First-principles data

1. F-terminated Si(100)-(2×1), one F per dimer atom, etch step (*Si)2(*SiF)SiF + F2(g) → (*Si)2SiF2 + *SiF2 (F2 breaking the Si-Si dimer bond), 1.18 nm² cell: r²SCAN+rVV10 change in zero-point energy from the separated reactants to the product 0.09 eV
2. Si0.5Ge0.5(100)(2×1) with two F per dimer (one on each atom), etch step H(g) → H (on the site's neighbour Si), with the surface's Ge-Si parted (the first reaction of H• near the Si-Si back bond of (*GeF)(*Si)2SiF), at a site with one Si that starts bonded to Si at 2.35, Ge at 2.40, Ge at 2.40 and Ge at 2.40 Å, 1.22 nm² cell: r²SCAN+rVV10 (remark: one random arrangement of the alloy) zero-point vibrational energy (ZPVE) contribution to the reaction energy from isolated reactants to product 0.18 eV
3. aminated (001) surface of monoclinic HfO2, with 3.8 bridging NH2 and 3.8 bridging OH per nm², etch step *Hf + *OH + HF(g) + H2O(g) → *Hf-F + H2O(g) + H2O(g) (HF turning OH into H2O, with H2O as the proton's relay), 1.06 nm² cell: r²SCAN+rVV10 (remark: other bonds change too; the surface is metastable, as it has a lower form) ΔZPE of reaction (separated reactants → separated products) 0.00 eV